1. tetragonal K₂MgV₂O₇ [P4₂/mnm]: r²SCAN total magnetic moment per atom 0.00 μ_B/atom
2. trigonal BiTeI [P3m1]: vdW-DF3-opt2 total magnetic moment per atom 0.00 μ_B/atom
3. tetragonal CaSnP₂ [I-42d]: r²SCAN total magnetic moment per atom 0.00 μ_B/atom
4. Bi3SbI4 [Cm]: r²SCAN+rVV10 total magnetic moment per atom 0.00 μ_B/atom
5. orthorhombic MgZnTcO₄ [Imm2]: r²SCAN total magnetic moment per atom 0.00 μ_B/atom
6. Li4VCl6F [F-43m]: r²SCAN+U (remark: the magnetic order is undecided) total magnetic moment per atom 0.17 μ_B/atom
7. brizziite (NaSbO₃): HSE06 total magnetic moment per atom 0.00 μ_B/atom
8. orthorhombic CrRuAs [Pnma]: r²SCAN total magnetic moment per atom 0.00 μ_B/atom